r2SCAN+rVV10 predicts that the reaction Cl* + H* → HCl(g) (recombinative desorption) at the two atoms of one dimer (Si-Cl and Si-H) on otherwise clean Si(001)-(2×1) with one As substituent in the nearest equivalent top site unbonded to the site (2.36 nm² surface cell) (remark: this method missed its lab check on barriers; the saddle may be that of another motion) has an activation energy of 2.79 eV, an E_a,rev (from adsorbed products) of 0.06 eV and an overall activation energy, largest rise from any state to a later one, with desorption included of 2.96 eV.

rev-vdW-DF2//r2SCAN+rVV10 predicts that the reaction N(g) → N(surface) on Cu(110) slab, initially bare, with N surface coverage of 2.8 atoms per square nanometre (0.72 nm² surface cell) (remark: r2SCAN+rVV10 missed its lab check) has an average reaction energy from zero to this coverage of -4.34 eV.

PBEsol predicts that Pca2₁ ZrO₂ with 3.12% Sr on cation sites, compensated by vacancies on 1.56% of O sites (ε = +1% (biaxial), (001) film, Zr₃₁SrO₆₃ SQS supercell, uniform P reversal, oxygen moving across the cation planes via a Pbcm structure) (remark: not checked against measurements) has a switching barrier E_b of 136.3 meV per formula unit, a total energy change on polarization reversal with the dopant configuration frozen of -0.1 meV per formula unit and a P_s = ΔP/2 along the c axis of 65.8 μC/cm².

HSE06 predicts that Va_Ge in Ge-I (at the measured lattice, charge -2, spin 1, about C3v symmetry, nucleus: Ge with 4 Ge at 2.45 to 2.46 Å, 4.27 Å from the atom with the most spin, mean of 3 alike) (remark: the ground state is unsure; probably depends on the cell's size; sensitive to the k-mesh; the isotropic part lacks core polarization) has an isotropic ⁷³Ge hyperfine constant of -2.72 MHz and a ⁷³Ge anisotropic hf coupling A_aniso (A∥ = A_iso + 2A_aniso) of -0.72 MHz.

r2SCAN+rVV10//rev-vdW-DF2 gives Ni(CH3C(CH2)CH3)Cl adsorbed on Al/Ni-terminated NiAl(110) (remark: the same calculation in rev-vdW-DF2 missed its lab check) an E_f (vs. Ni(s), CH₄(g), HCl(g), H₂(g)) of 1.89 eV.

r2SCAN+rVV10//rev-vdW-DF2 predicts that the reaction HCN* → CN* + H* on Ir(211) (remark: not checked against measurements) has an energy of reaction with all species adsorbed separately of -0.54 eV.

PBEsol predicts that the step edge parallel to [11̄0] between (110) terraces of WSi₂ (C11b structure, unreconstructed, one layer high, from the vicinal (2 2 -1) surface with terraces 15.6 Å wide, lowest-energy edge termination in PBEsol at midway chemical potentials, whose least coordinated atom is Si with 5 neighbours, with 1 more Si atom per period than the crystal and its terraces would have, for the Si atom with 7 neighbours within 3.13 Å) has an atomic shift from the bulk-truncated position perpendicular to the vicinal plane (positive toward the vacuum) of -0.04 Å and a mean bond strain with respect to the bulk crystal of -1.5 %.

r2SCAN+rVV10 gives Ge-doped polar orthorhombic ZrO₂ (Pca2₁) with Ge on 6.25% of cation sites (ε = +2% (biaxial), (001) film, Zr₃₀Ge₂O₆₄ SQS supercell, uniform P reversal, oxygen moving across the cation planes via a Pbcm structure) a volume per cation site (TS) of 33.58 Å³ and a theoretical band gap (at the transition state) of 3.5 eV.

ωB97M-V/SMD//B3LYP-D4 with 12 explicit outer waters plus a DLPNO-CCSD(T) correction found without them predicts that the aqueous equilibrium [SeO2(OH)2] ⇌ [SeO3(OH)]⁻ + H⁺ (remark: the same calculation in ωB97M-V/SMD missed its lab check; the method's mean absolute error on like measurements is 1.9 log units; a structure keeps a stray imaginary mode; a species often fell apart among outer waters) has a pK_a at 25 °C of -2.8.

PBE0-D3(BJ)/SMD//B3LYP-D4 predicts that the SiHF₂-GeH₃ + HO₂⁻ reaction in aqueous solution (Si–Ge bond oxidation, SiGe cluster model) (1 M etchant, +3 explicit H2O, multi-step oxidation) (remark: this method missed its lab check; ωB97M-V's barriers for Ge and SiGe are far above those from measured etch rates) has a largest free energy barrier at 25 °C measured from the reactants or any preceding minimum of 27.4 kJ/mol and a log10(k_Eyring/s⁻¹) per bond at 25 °C with 1 mol/L etchant of 8.0.

r2SCAN+rVV10 gives PCl3 adsorbed on SiOCH, modeled as methylated amorphous SiO₂ with 2.8 Si-CH₃ and 1.4 OH per nm² (1.45 nm² supercell) (remark: one patch of a glass that a learned potential made; the slab may have a lower form) a dipole moment change per cell upon adsorption (positive end outward = positive) of -0.10 e Å, a zero-point energy correction to the adsorption energy of 0.02 eV and a harmonic adsorption entropy at 250 °C and 1 bar of -154 J/(mol K).

harmonic transition-state theory on r2SCAN+rVV10//rev-vdW-DF2 predicts that *CH₃CO → *CH₂CO + *H on CoSi₂(111) (Si-terminated) (remark: the same calculation in rev-vdW-DF2 missed its lab check on barriers) has a base-10 logarithm of the forward reaction rate constant in s⁻¹ at 200 °C of -0.4, a base-10 logarithm of the forward reaction rate constant in s⁻¹ at 300 °C of 1.9, a base-10 logarithm of the forward reaction rate constant in s⁻¹ at 400 °C of 3.5 and a lg(k_rev/s⁻¹) at 300 °C, site-normalised, unit coverages of 1.8.

r2SCAN ΔSCF on r2SCAN+rVV10 geometries gives an N atom (bonded to 2 C and Hf; one of 2 alike) of intact adsorbed HfCp(NMe2)3 on a-InGaZnO₄ (6.9 OH/nm²) (0.86 nm⁻² coverage) (remark: not checked against measurements; one small patch, and a learned potential made the glass; the surface is metastable, as it has a lower form) a N 1s BE shift with respect to N attached to 2 C and one Hf in the free CpHf(NMe2)3 molecule of -0.14 eV, a N 1s core-level shift in the initial-state approximation, referenced to N bonded to 2 C and Hf in gaseous tris(dimethylamido)cyclopentadienylhafnium of 0.72 eV and a ΔBE_final(N 1s) (screening term, vs N bonded to 2 C and Hf in gas-phase HfCp(NMe2)3) of -0.86 eV.

r2SCAN+rVV10//rev-vdW-DF2 gives HfBr₃ in P6₃/mcm (remark: not checked against measurements; has imaginary modes; open d shells are described poorly without a U) a heat of formation (from solid Hf and Br₂ gas) of -1.7 eV/atom.

optB88-vdW on rev-vdW-DF2 geometries gives an ordered monolayer of the phosphonic acid C4H11O3P (R-PO(OH)2 → RPO3* + H2, R = butyl) on clean molybdenum (110) surface (4.77 molecules/nm², 1 per cell) (remark: not checked against measurements) a monolayer formation energy per molecule from the uncoated substrate and the vapor (negative values favorable) of -3.69 eV.

HSE06 (relaxed in HSE06) gives O interstitial in amorphous In-Ga-O (In:Ga = 3:1) (site optimized at q = 0 to a peroxide unit, with In neighbors 2.09 and 2.23 Å from one O and 2.20 and 2.22 Å from the other) (remark: a learned potential made the glass; not checked against measurements, and a related check on crystals missed; the RPA puts such levels lower in energy; one site in one model) an E_c − ε(2-/0) of 0.53 eV.

RPBE//PBE0-D3(BJ) gives the gas-phase reaction TiI4 → TiI3 + I (remark: not checked against measurements) a reaction enthalpy at 298 K of 236.8 kJ/mol.

rev-vdW-DF2//r2SCAN+rVV10 predicts that a full inhibitor layer of acetic acid (bound by AcOH + OH* → C2H3O2* + H2O) on native oxide of tungsten, modeled as amorphous WO₃ with 4.1 OH per nm² (3.4 molecules per nm² in a 1.46 nm² surface cell) (remark: r2SCAN+rVV10 missed its lab check on layers' densities and losses; another form might fill its gaps; one patch of a glass that a learned potential made) has an average reaction energy per molecule of 0.10 eV and a reaction energy for reinstating the most weakly bound molecule in the layer of 0.33 eV.

ωB97M-V//ωB97X-D3(BJ) predicts that the product complex of the gas-phase protolysis Rh(Me-amd)(CO)2 + CH3OH → Rh(CH3O)(CO)2 + HMe-amd (singlet; HMe-amd: N,N'-dimethylacetamidine, Me-amd: N,N'-dimethylacetamidinate) (remark: not checked against measurements) has a 298 K enthalpy referenced to the isolated reactants of -42.4 kJ/mol.

r2SCAN on r2SCAN+rVV10 geometries predicts that a free-standing (0001) film of 8 cation layers cut from α (corundum, R-3c) Al2O3 (indexed on a 4.8 × 4.8 × 13.0 Å cell, with 2 H2O taken up on each face per 20 Å² cell) (remark: not checked against measurements; some molecules are loosely bound and turn easily; sensitive to the arrangement of H) has an absolute electrostatic potential energy difference between the vacuum regions on either side of the slab of 0.00 eV.

PBEsol predicts that Zr-Al divacancy in ZrAl in Cmcm (remark: the same calculation in r2SCAN missed its lab check on diffusion in compounds; a lower path may exist) has an a-axis diffusion barrier of 0.94 eV, a sum of defect formation energy and migration barrier along a, stoichiometric crystal at 300 °C of 5.30 eV, an E_m along b of 2.08 eV, a Q_b (formation plus migration), stoichiometric composition at 300 °C of 6.44 eV, an activation energy for migration along [001] of 1.00 eV and a c-axis diffusion activation energy Q, E_f + E_m, stoichiometric composition at 300 °C of 5.36 eV.

PBE0-D3(BJ) predicts that gaseous Cu(OH) has a coordination bond length Cu-O, central atom to ligand of 1.763 Å, a central Cu atomic charge from intrinsic atomic orbitals of 0.61 e and a q(Cu) of the central atom from Bader analysis of 0.56 e.

r2SCAN+rVV10 gives Pca2₁ HfO₂ with 12.5% Al on cation sites, compensated by vacancies on 3.12% of O sites ((111) film, biaxial strain ε = -2%, one quasi-random cation arrangement in a Hf₂₈Al₄O₆₂ cell) (remark: a more distorted form of the stress-free polar phase is lower) a crystallographic density of 9.909 g/cc and an effective polar phonon frequency of 292 cm-1.

ωB97M-V without VV10//ωB97X-D3(BJ) predicts that gaseous Ti(SiH3)(OMe)3 (name: trimethoxo(silyl)titanium) (remark: not checked against measurements) has a mean static electronic polarizability ⟨α⟩ of 19.2 Å³.